Simulation summary

DFT (r2SCAN) run on intermetallic LiMg2Ga(110) surface in Fm-3m, #225 finished: electron work function = 3.7 eV
DFT (r2SCAN) run on A15 PdV3(321) surface in Pm-3n, #223 finished: electron work function = 3.9 eV
r²SCAN+rVV10 run on bismuth scandium telluride (BiSc3Te2) in Immm, #71, (103)-oriented surface finished: electron work function = 3.5 eV
DFT (r2SCAN) run on VZn2 in I4/mmm, (103) surface finished: electron work function = 4.6 eV
DFT (r2SCAN) run on intermetallic PrNi2Bi2(112) surface in P4/nmm, #129, spin-unpolarized finished: electron work function = 3.9 eV
DFT (r2SCAN) run on SnSc2C MAX phase(10-10) surface finished: electron work function = 3.3 eV
DFT (r2SCAN) run on intermetallic Zr3Ga2(101) surface in P4/mbm, #127 finished: electron work function = 3.7 eV
DFT (r2SCAN) run on titanium nitride (Ti5N4) in I4/m, #87, (001)-oriented surface finished: electron work function = 2.9 eV
DFT (r2SCAN) run on intermetallic NiIr3(111) surface in I4/mmm, #139 finished: electron work function = 5.0 eV
r²SCAN+rVV10 run on Sb3Te2S2(310) surface in C2/m, #12 finished: electron work function = 4.3 eV
r²SCAN+rVV10 run on hexagonal close-packed Os(0001) surface finished: electron work function = 5.4 eV; vs experimental value: work function = 5.59 eV (single crystal, (0001) face)
DFT (r2SCAN) run on zirconium palladium arsenide (ZrPdAs) in Pmmn, #59, (101)-oriented surface finished: electron work function = 4.0 eV